In7P4Sb3 (P1), neutral Sb-on-P antisite (site 4 of 4), 28-atom cell, from the pure elements | PET-MAD-S 1.6 (machine-learned potential) | formation energy E_f: 0.37 eV
GaInSeTe (R3m, #160), neutral missing Ga atom (v_Ga) (next to 1 In and 3 Se), 32-atom supercell, referenced to the pure elements | rev-vdW-DF2 | formation energy E_f: 2.02 eV
Hf6MnZn5 (Immm), neutral Hf vacancy (next to 6 Hf, 1 Mn and 7 Zn), 24-atom cell, from the pure elements | HSE06 (remark: doubtful: it includes the strain energy of another functional's geometry) | formation energy E_f: 2.03 eV
Pb3SSe3Sn (R3m, #160), neutral Se antisite on the Pb site (Se_Pb) (site 2 of 3), 32-atom supercell, referenced to the pure elements | PBEsol | formation energy E_f: 2.26 eV
InLa2Pt4Si3 (P-4m2, #115), neutral missing Pt atom (v_Pt) (site 2 of 3), 30-atom supercell, referenced to the pure elements | r²SCAN | formation energy E_f: 1.82 eV
Pt2Pd7 (P-62m), neutral Pt-on-Pd antisite (11-fold site), 27-atom cell, Pd-rich | r²SCAN | formation energy E_f: -0.28 eV
BiPd6Ti (P4/mmm, #123), neutral missing Ti atom (v_Ti), 32-atom supercell, referenced to the pure elements | PBEsol | formation energy E_f: 3.34 eV
WMo9Ge4Si2 (P1), neutral Mo vacancy (site 5 of 8), 32-atom cell, from the pure elements | AM05 (remark: doubtful: it includes the strain energy of another functional's geometry) | formation energy E_f: 1.86 eV
Mg2PdPt (Cmmm, #65), neutral missing Pt atom (v_Pt), 32-atom supercell, referenced to the pure elements | r²SCAN | formation energy E_f: 2.19 eV
La2Rh4Ge3Si (P-4m2), neutral Ge-on-Si antisite, 40-atom cell, from the pure elements | HSE06 (remark: doubtful: it includes the strain energy of another functional's geometry) | formation energy E_f: 0.22 eV
EuHgS4Sn (Ama2, #40), neutral missing Eu atom (v_Eu), 28-atom supercell, referenced to the pure elements | HSE06 (remark: doubtful: it includes the strain energy of another functional's geometry) | formation energy E_f: 6.30 eV
BSe4Y5 (I4/m, #87), neutral missing B atom (v_B), 40-atom supercell, referenced to the pure elements | PET-MAD-S 1.6 (machine-learned potential) | formation energy E_f: 1.34 eV